Calculated properties

1. NbSi₂ (niobium disilicide) (P6₂22), dissolved Be, chemical potentials bounded by the elemental phases or spontaneous vacancy formation, competing compounds not considered: optB86b-vdW on r²SCAN geometries (remark: not checked against measurements) activation energy for interstitial diffusion at equilibrium under Nb-rich conditions, referenced to the most stable site 2.95 eV, activation energy for interstitial diffusion at equilibrium under Si-rich conditions, referenced to the most stable site 2.15 eV
2. amorphous 1:4:1 indium-gallium-zinc oxide, O atom (bonded to 3 Ga at 1.79 to 1.95 Å), no defects, quench #4: r²SCAN with semicore states (remark: such values missed their lab check; a learned potential made the glass) ¹⁷O QCC (C_Q) 5.18 MHz